Calculated properties

Crystal & Space group & Method & Volume [Å³ per atom] \\
\hline
BaAu2Ga5 & C2/m & r²SCAN & 20.9 \\